Computed values

With GGA-PBEsol, we obtain for Ge₂HfTi (space group P4/mmm) a direction-averaged resistivity scaling figure of merit (ρ0λ) of 33.58 10⁻¹⁶ Ω m², a basal-plane ρλ of 33.56 10⁻¹⁶ Ω m², an out-of-plane (c-axis) ρλ product of 33.60 10⁻¹⁶ Ω m² and a Poisson's ratio (Voigt–Reuss–Hill average) of 0.349.
Calculations on CHfPTi (space group P4/mmm) with GGA-PBEsol yield a direction-averaged resistivity scaling figure of merit (ρ0λ) of 11.65 10⁻¹⁶ Ω m², a basal-plane ρλ of 13.10 10⁻¹⁶ Ω m², an out-of-plane (c-axis) ρλ product of 9.542 10⁻¹⁶ Ω m², a Poisson's ratio (Voigt–Reuss–Hill average) of 0.226, a longitudinal acoustic velocity (polycrystalline average) of 6.529 km s⁻¹ and an isotropic aggregate VS of 3.886 km s⁻¹.